Calculated properties

a dielectric-dependent hybrid + spin-orbit coupling predicts that the interface of Ag₀.₅K₀.₅NbO₃ with bismuth scandate, strained to AgNbO₃ (001) (remark: this method failed a lab check: barrier for electrons) has an Ec(BiScO₃) - Ec(K₀.₅Ag₀.₅NbO₃) of 1.57 eV. HSE06 + spin-orbit coupling gives Zn0.25Mg0.75S0.4375Te0.5625/Zn0.4375Cd0.5625Se0.1875Te0.8125 on ZnTe(001) an Ec(Zn₀.₄₃₇₅Cd₀.₅₆₂₅Se₀.₁₈₇₅Te₀.₈₁₂₅) - Ec(Zn₀.₂₅Mg₀.₇₅S₀.₄₃₇₅Te₀.₅₆₂₅) of -0.424 eV, an Ev(Zn₀.₂₅Mg₀.₇₅S₀.₄₃₇₅Te₀.₅₆₂₅) - Ev(Zn₀.₄₃₇₅Cd₀.₅₆₂₅Se₀.₁₈₇₅Te₀.₈₁₂₅) of -0.746 eV, a calculated band gap Eg of Zn₀.₂₅Mg₀.₇₅S₀.₄₃₇₅Te₀.₅₆₂₅ of 2.54 eV and a calculated band gap Eg of Zn₀.₄₃₇₅Cd₀.₅₆₂₅Se₀.₁₈₇₅Te₀.₈₁₂₅ of 1.37 eV. HSE06 + spin-orbit coupling predicts that the interface of Ga₀.₈₇₅In₀.₁₂₅Sb with Ga₀.₀₆₂₅Al₀.₉₃₇₅Sb, strained to InAs (001) has an Ec(Al₀.₉₃₇₅Ga₀.₀₆₂₅Sb) - Ec(In₀.₁₂₅Ga₀.₈₇₅Sb) of 0.459 eV, an Ev(In₀.₁₂₅Ga₀.₈₇₅Sb) - Ev(Al₀.₉₃₇₅Ga₀.₀₆₂₅Sb) of 0.460 eV, a calculated band gap Eg of Ga0.875In0.125Sb of 0.468 eV and a calculated band gap Eg of Ga0.0625Al0.9375Sb of 1.39 eV. r2SCAN+rVV10 with HSE06 band edges predicts that palladium sulfide (101) grown on strontium titanate (110), lattice match 2 has an Ev(PdS) - Ev(SrTiO₃) of 2.12 eV and an Ec(PdS) - Ec(SrTiO₃) of -0.333 eV. r2SCAN+rVV10 predicts that Nb₃Pt (111) on top of fcc cobalt (111) has an interface separation energy of 4.07 J/m^2, a shortest interatomic distance across the interface of 2.40 Å and a work function difference (Nb₃Pt minus Co) of -1.28 eV. r2SCAN+rVV10 predicts that P63/mmc WS2(0001) on R-3m Ba3V2O8(0001) has an interface separation energy of 0.324 J/m^2, a shortest interatomic distance across the interface of 3.49 Å and an interfacial dipole shift of 0.422 eV. As measured, Al on NaCl has a work of adhesion of 0.334 J/m². r2SCAN+rVV10 gives the aluminum (111)–sodium chloride (001) interface (remark: this method failed a lab check: a work of adhesion's change between two substrates) a work of interfacial separation per unit area of 0.250 J/m^2, a W_adh (upper limit 2 × metal surface energy) of 0.254 J/m^2 and a contact angle θ of 139 degrees. r2SCAN+rVV10 predicts that YMg (110) on top of IGZO (112̄0) has a shortest interatomic distance across the interface of 2.04 Å and an interfacial dipole shift of -0.195 eV. r2SCAN+rVV10 with HSE06 band edges gives the TaNi₂ (001)/scandium disilicate (010) contact (remark: this method failed a lab check: a barrier's change between two metals on one substrate) a ΦBn of 2.36 eV and a ΦBp of 4.03 eV. r2SCAN+rVV10 with HSE06 band edges gives LaCuO₂ (011̄2) grown on copper gallium sulfide (101) an Ev(LaCuO₂) - Ev(CuGaS₂) of -1.37 eV and an Ec(LaCuO₂) - Ec(CuGaS₂) of 0.261 eV. r2SCAN+rVV10 with HSE06 band edges gives P63/mmc Ti(0001) on C2/c GdNbO4(110), fit 3 (remark: this method failed a lab check: a barrier's change between two metals on one substrate; 4f levels left out) a ΦBn of 0.762 eV and a ΦBp of 4.43 eV. r2SCAN+rVV10 with HSE06 band edges gives Fm-3m PbSe(111) on F-43m InP(111)B, fit 3 an Ev(PbSe) - Ev(InP) of 0.393 eV and an Ec(PbSe) - Ec(InP) of -0.678 eV. HSE06 with r2SCAN's spin-orbit shift predicts that a lead iodide/gallium selenide heterobilayer has a calculated band gap Eg of GaSe of 2.98 eV and a calculated band gap Eg of PbI₂ of 2.54 eV. r2SCAN+rVV10 gives Hf₅Ge₃ (101̄0) on top of cubic tantalum nitride (100) an interface separation energy of 3.61 J/m^2, a shortest interatomic distance across the interface of 2.04 Å and a work function difference (Hf₅Ge₃ minus TaN) of 0.653 eV. r2SCAN+rVV10 with HSE06 band edges gives strontium orthotitanate (001) grown on lanthanum oxyfluoride (001), lattice match 3 an Ev(Sr₂TiO₄) - Ev(LaOF) of 1.25 eV and an Ec(Sr₂TiO₄) - Ec(LaOF) of -1.61 eV. r2SCAN+rVV10 gives P4/mmm Ba2Nb5O9(001) on P63/mmc Ru(10-10) an interface separation energy of 2.79 J/m^2, a shortest interatomic distance across the interface of 2.19 Å and a work function difference (Ba₂Nb₅O₉ minus Ru) of -1.81 eV. r2SCAN+rVV10 predicts that rhodium monotelluride (101̄0) on top of Ca₃SiO (100) (remark: this method failed a lab check: work of separation) has an interface separation energy of 1.42 J/m^2. r2SCAN meta-GGA gives the a-Tb₂O₃/gallium nitride insulator-semiconductor interface (remark: a learned potential made the glass) a density of the insulating layer of 7.70 g/cm³ and an optical dielectric constant of the insulator of 3.81. r2SCAN+rVV10 with HSE06 band edges gives Pm-3m ZrRh3(110) on Cc Cu2SnS3(010) (remark: this method failed a lab check: a barrier's change between two metals on one substrate) a ΦBn of -0.0582 eV and a ΦBp of 0.661 eV. r2SCAN+rVV10 gives a SnSb₂Te₄/indium monoselenide heterobilayer an interlayer binding energy per unit area of 13.1 meV Å⁻², a separation between the two sheets of 3.56 Å and a dipole-induced potential step at the interface of -0.0506 eV. r2SCAN+rVV10 with HSE06 band edges predicts that lanthanum scandate (100) grown on boron phosphide (110) has an Ev(LaScO₃) - Ev(BP) of -3.04 eV and an Ec(LaScO₃) - Ec(BP) of 0.846 eV. r2SCAN+rVV10 with HSE06 band edges predicts that the silver (111)/dicalcium silicide (100) contact (remark: this method failed a lab check: a barrier's change between two metals on one substrate) has a ΦBn of 0.0598 eV and a ΦBp of 0.617 eV. r2SCAN+rVV10 with HSE06 band edges predicts that the PrCd (100)/potassium fluoride (100) contact (remark: this method failed a lab check: a barrier's change between two metals on one substrate; 4f levels left out) has a ΦBn of 0.438 eV and a ΦBp of 7.96 eV. r2SCAN+rVV10 with HSE06 band edges predicts that R-3 MgTiO3(01-12) on Fd-3m MgAl2O4(111) has an Ev(MgTiO₃) - Ev(MgAl₂O₄) of -0.226 eV and an Ec(MgTiO₃) - Ec(MgAl₂O₄) of -2.23 eV.